Calculated properties

Task: estimate the r²SCAN result for the 189Os Mössbauer spectrum of cesium hexafluoroosmate(V) [#166].
Answer: Os Mössbauer quadrupole coupling constant e²qQ -1.45 mm/s, electric field gradient Vzz at Os -2.03 ×10²¹ V/m² and asymmetry parameter η of the Os EFG tensor 0.00

Task: estimate the r²SCAN with spin–orbit coupling result for electrons as charge carriers in cesium hydrogen selenate [#14].
Answer: S (600 K, doping 1e+21 cm⁻³) -35 μV K⁻¹

Q: What does HSE give for a Mg_Si center in diamond cubic silicon [#227]?
A: The ZPL position for hole capture by a center of charge -1 is 0.60 eV, the structural relaxation energy after a defect of charge -1 captures a hole is 0.10 eV, the average phonon energy for hole capture in charge state -1 is 42 meV, the PL peak position for radiative hole capture by the -1 charge state is 0.49 eV and the emission linewidth at room temperature for hole capture by the -1 charge state is 0.19 eV.

Task: estimate the r²SCAN+rVV10 result for cesium rubidium gold antimonide (CsRbAuSb) [#11].
Answer: electric field gradient Vzz at Au -51.9 ×10²¹ V/m², asymmetry parameter η of the Au EFG tensor 0.13, size of the Au NMR quadrupolar coupling CQ 686 MHz and highest pure quadrupole resonance frequency of gold 344 MHz

Q: What does r²SCAN give for SnSbO4 [Cmmm] (at 300 K)?
A: The wavenumber below which modes carry 50% of the heat in a polycrystal with 100 nm grains is 109 1/cm and the wavenumber below which modes carry 90% of the heat in a polycrystal with 100 nm grains is 350 1/cm.

Task: estimate the r²SCAN with spin–orbit coupling result for Li5CrBr4Cl4 [#65].
Answer: μ_orb of Cr (spins ∥ [0.05 1 0]) 0.020 Bohr magnetons and μ_orb of Br (spins ∥ [0.05 1 0]) 0.004 Bohr magnetons

Task: estimate the HSE06 with spin–orbit coupling result for valence-band holes in Bi2Sb2Te3Se3 [#160].
Answer: maximum power factor divided by relaxation time at room temperature with a Seebeck coefficient magnitude of at least 100 μV/K 7.9 ×10¹⁰ W/(m K² s)

Q: What does a learned potential give for non-crystalline SbS (atomic ratio Sb:S = 24:76) (remark: the network and its density may be an artifact of the potential)?
A: The average coordination number is 2.266.

Task: estimate the r²SCAN+U+rVV10 result for thallium mercury nickel chloride (Tl2Hg2NiCl8) [#12].
Answer: electron effective mass m* 20.00 m₀

Q: What does r²SCAN give for MnNiPd6 [P4/mmm]?
A: The Fermi-level spin polarization is -52 %.

Q: What does r²SCAN with HSE06 band edges give for a La_Ba center in barium calcium gallium oxide (BaCaGa4O8) [#44] (under the most favorable growth conditions for the defect) (remark: further charges may be stable)?
A: The formation energy in the +1 charge state with the Fermi level at the valence band maximum is -2.73 eV.

Q: What does r²SCAN give for Nb2NiAu intermetallic [#123]?
A: The electric field gradient Vzz at Au is -14.6 ×10²¹ V/m², the asymmetry parameter η of the Au EFG tensor is 0.00, the size of the Au NMR quadrupolar coupling CQ is 193 MHz and the highest pure quadrupole resonance frequency of gold is 96.4 MHz.

Q: What does HSE06 with spin–orbit coupling give for holes in VFe4AlSi2 [R-3m]?
A: The peak relaxation-time-normalized power factor at room temperature is 12 ×10¹⁰ W/(m K² s), the peak relaxation-time-normalized power factor at 600 K is 33 ×10¹⁰ W/(m K² s) and the peak relaxation-time-normalized power factor at 900 K is 54 ×10¹⁰ W/(m K² s).

Task: estimate the r²SCAN result for lanthanum ruthenium carbide (La8Ru2C) [#12].
Answer: d ln M/d ln V 4.92 and B 19.3 GPa

Q: What does r²SCAN+rVV10 with HSE06 band edges give for a V_As center in As2TeSe2 [#12] (4i position, fractional coordinates 0.12, 0, 0.43) (remark: further charges may be stable; From another starting structure this defect rearranged the whole cell, so a lower form exists, its energies are upper limits, and its levels may be wrong. But that is only a suspicion, since that run was in the first supercell, whose crystal had moved, and may have been on another site)?
A: The (1+/3-) defect level above the top of the valence band is 0.51 eV.

Task: estimate the r²SCAN result for the 193Ir Mössbauer spectrum of zirconium iridium germanide (Zr6IrGe2) [#189].
Answer: ΔEQ(Ir) 5.95 mm/s, electric field gradient Vzz at Ir 38.6 ×10²¹ V/m² and asymmetry parameter η of the Ir EFG tensor 0.00

Task: estimate the HSE06 with spin–orbit coupling result for Ga0.25Al0.75N/Al0.8125In0.1875N, coherently strained to (0001)-oriented GaN (remark: this method failed a lab check: barrier for holes).
Answer: VBO (Ga0.25Al0.75N − Al0.8125In0.1875N) -0.010 eV

Task: estimate the r²SCAN+rVV10 result for AuBr [P42/ncm].
Answer: electric field gradient Vzz at Au -23.8 ×10²¹ V/m², asymmetry parameter η of the Au EFG tensor 0.44, size of the Au NMR quadrupolar coupling CQ 315 MHz and highest pure quadrupole resonance frequency of gold 163 MHz

Q: What does HSE give for MnCrBr6 [C2/m]?
A: The max. abs. magnetic moment per Mn atom (within atomic spheres) is 4.17 Bohr magnetons and the max. abs. magnetic moment per Cr atom (within atomic spheres) is 3.02 Bohr magnetons.

Task: estimate the DD-RSH-CAM result for a Mo_V center in bismuth vanadium oxide (Bi4V2O11) [#2] (remark: further charges may be stable).
Answer: donor ionization energy (1+/0) 1.64 eV

Q: What does r²SCAN with spin–orbit coupling give for Ti3Fe2Ru [P4/mmm]?
A: The local orbital moment on Fe for spin quantisation along the c axis is 0.018 Bohr magnetons and the m_orb(Fe) for M ∥ a is 0.018 Bohr magnetons.

Q: What does r²SCAN with spin–orbit coupling give for MnFe2Sn3 intermetallic [#65]?
A: The magnetic anisotropy constant K is 0.28 MJ/m³, the magnetocrystalline anisotropy energy is 0.065 meV per magnetic atom, the anisotropy field is 0.89 T, the magnetic hardness parameter is 0.75 and the theoretical maximum energy product is 125 kJ/m³.

Task: estimate the r²SCAN with spin–orbit coupling result for scandium molybdenum fluoride (ScMoF6) [#225].
Answer: magnetic anisotropy constant K -0.0066 MJ/m³ and magnetocrystalline anisotropy energy -0.0055 meV per magnetic atom

Q: What does r²SCAN give for NbN on ZnS(001)?
A: The interfacial energy γ is 0.54 J/m².

Task: estimate the r²SCAN+rVV10 result for NiS(10-11) deposited on MnTiO3(01-12) (remark: this method failed a lab check: work of separation).
Answer: work per unit area to separate the interface into two free surfaces 0.73 J/m²

Task: estimate the r²SCAN result for the 193Ir Mössbauer spectrum of Y2Fe2RhIr2B4 [Fmmm].
Answer: ΔEQ(Ir) 3.62 mm/s, electric field gradient Vzz at Ir 23.4 ×10²¹ V/m² and asymmetry parameter η of the Ir EFG tensor 0.05

Q: What does r²SCAN with spin–orbit coupling give for CoRh2Ir intermetallic [#119]?
A: The local orbital moment on Ir for spin quantisation along the c axis is 0.029 Bohr magnetons and the orbital moment μL of Ir with magnetisation parallel to [110] is 0.017 Bohr magnetons.

Q: What does r²SCAN with spin–orbit coupling give for potassium ruthenium chloride (KRuCl6) [#148]?
A: The local orbital moment on Ru for spin quantisation along the c axis is 0.022 Bohr magnetons, the local orbital moment on Cl for spin quantisation along the c axis is 0.007 Bohr magnetons, the m_orb(Ru) for M ∥ a is 0.018 Bohr magnetons and the m_orb(Cl) for M ∥ a is 0.006 Bohr magnetons.

Task: estimate the r²SCAN+rVV10 result for WS2(0001) deposited on GaPO4(0001).
Answer: shortest interatomic distance across the interface 2.74 Å and interface dipole Δ -0.72 eV

Q: What does r²SCAN give for VRh4CuGa2 intermetallic [#123]?
A: The Curie–Weiss temperature is 20 K.

Q: What does r²SCAN give for the 197Au Mössbauer spectrum of SrAuGa intermetallic [#44]?
A: The ΔEQ(Au) is 3.50 mm/s, the electric field gradient Vzz at Au is 32.9 ×10²¹ V/m² and the asymmetry parameter η of the Au EFG tensor is 0.08.

Q: What does r²SCAN give for palladium iridium sulfide (Pd2IrS2) [#72]?
A: The electric field gradient Vzz at Ir is 9.02 ×10²¹ V/m², the asymmetry parameter η of the Ir EFG tensor is 0.15, the size of the Ir NMR quadrupolar coupling CQ is 178 MHz and the highest pure quadrupole resonance frequency of iridium is 89.3 MHz.